First-principles data

According to r2SCAN, Pd$_{2}$Ag$_{3}$ [P4/mmm, #123] has a mean Bader atomic volume of palladium of 16.7 Å³ and a mean Bader atomic volume of silver of 16.2 Å³.
At the r2SCAN level, B2 TiIr shows a d(log moment)/d(log volume) of 1.71 and a bulk modulus (K) of 230 GPa.
According to r2SCAN, Sr₂EuTaO₆ [R3̄] has a valence band effective density of states N$_{v}$ at 300 K of 4.7e+20 cm^-3, a VB1–VB2 splitting in the spin channel of the VBM of 0.00 eV and an energy offset to the valence-band maximum of the other spin channel of 0.83 eV.
According to r2SCAN, Ca$_{4}$NdO(BO$_{3}$)$_{3}$ [Cm, #8] has a cell volume per atom of 12.7 A^3/atom.